## Ge dangling bond (backed by two O and one Ge) with B in place of the Ge near the interface of GeO2 on Ge(001) (model 2), 1.2 Å deep in a-GeO₂, measured from interface 1
HISS results
remark: one site in one model; not checked against measurements
passivation reaction energy (negative if exothermic) exchanging atoms with α-rhombohedral B and Ge (Fermi level at mid-gap of Ge): -2.25 eV